Calculated properties

[HSE06 on r2SCAN+rVV10 geometries] parallel-stacked bilayer InSe in the AbbA BccB configuration, stacking listed bottom to top, anions in uppercase (remark: not checked against measurements): VBM relative to the vacuum level above (at 0.15 of the way from Γ to K) = -6.158 eV, layer 1 contribution to the VBM (layers counted from the bottom) = 50 %, layer 2 contribution to the VBM (layers counted from the bottom) = 50 %, CBM energy at the Γ point referenced to the top-surface vacuum level = -4.288 eV, contribution of layer 1 from the bottom to the conduction band minimum = 48 %, contribution of layer 2 from the bottom to the conduction band minimum = 52 %
[r2SCAN+rVV10] SiO₂ (amorphous), reaction Si-O + H2O → Si-OH + H-O of one molecule with one Si-O bond, one representative site, d(Si–O) = 1.62 Å, ∠Si–O–Si = 128°, attacked Si bound to 4 O, leaving O to 2 Si (remark: not checked against measurements; a learned potential made the glass): encounter complex energy relative to the infinitely separated molecule and glass = -0.40 eV
[rev-vdW-DF2] Al(CH3)F2 adsorbed on Al/Ir-terminated IrAl(110): shortest Al-Ir distance (adsorbate Al, surface Ir) = 2.49 Å, nearest-neighbor distance from adsorbate Al to surface Al = 2.87 Å, shortest F-Al distance (adsorbate F, surface Al) = 1.90 Å, r(Al–C) within the adsorbate = 1.94 Å, r(C–H) within the adsorbate = 1.10 Å, r(Al–F) within the adsorbate = 1.83 Å
[r2SCAN ΔSCF on r2SCAN+rVV10 geometries] Mo(110) (clean surface), surface Mo atom (bonded to 10 Mo, and to N of the adsorbate; 0.1 Å above the adsorbate-free surface's top heavy atom; one of 2 alike) beside intact adsorbed SiMe2(NMe2)2, adsorbed at a surface density of 0.89 × 10¹⁴ per cm² (remark: its lab check passed, but had no case like this; at best metastable, as a reacted form is lower): molybdenum 3d5/2 electron binding energy below the Fermi level after calibration against a single experimental peak = 227.79 eV, Mo 3d5/2 core-level shift with respect to the substrate line = -0.11 eV, initial-state contribution to the Mo 3d5/2 core-level shift relative to the substrate peak = 0.04 eV, final-state term of ΔEB(Mo 3d5/2) relative to the substrate peak = -0.15 eV